First-principles data

ScZrSi (scandium zirconium silicide) (P4/nmm) by DFT (r2SCAN) -> average QTAIM charge of Sc 1.53 e, average QTAIM charge of Zr 0.60 e, average QTAIM charge of Si -2.13 e
SrPdAu (C2/m) by DFT (r2SCAN) -> average QTAIM charge of Sr 1.42 e, average QTAIM charge of Pd -0.64 e, average QTAIM charge of Au -0.77 e
ZrPd<sub>6</sub>Zn intermetallic (P4/mmm) by DFT (r2SCAN) -> average QTAIM charge of Zr 1.83 e, average QTAIM charge of Pd -0.39 e, average QTAIM charge of Zn 0.54 e
Cs<sub>2</sub>LiAlBi<sub>2</sub> intermetallic (Ibam) by r2SCAN+rVV10 -> average QTAIM charge of Cs 0.67 e, average QTAIM charge of Li 0.87 e, average QTAIM charge of Al 1.34 e, average QTAIM charge of Bi -1.77 e
K<sub>2</sub>FeCl<sub>2</sub>F<sub>2</sub> (C2/m) by r2SCAN+U -> average QTAIM charge of K 0.88 e, average QTAIM charge of Fe 1.46 e, average QTAIM charge of Cl -0.79 e, average QTAIM charge of F -0.82 e
LaZn<sub>2</sub>Si<sub>2</sub> (lanthanum zinc silicide) (P4/mmm) by DFT (r2SCAN) -> average QTAIM charge of La 1.42 e, average QTAIM charge of Zn 0.04 e, average QTAIM charge of Si -0.75 e
Y<sub>2</sub>Pt<sub>3</sub>P (yttrium platinum phosphide) (Fmmm) by DFT (r2SCAN) -> average QTAIM charge of Y 1.89 e, average QTAIM charge of Pt -1.10 e, average QTAIM charge of P -0.49 e
La<sub>3</sub>Y<sub>3</sub>Al<sub>22</sub> intermetallic (Cm) by DFT (r2SCAN) -> average QTAIM charge of La 1.18 e, average QTAIM charge of Y 1.53 e, average QTAIM charge of Al -0.37 e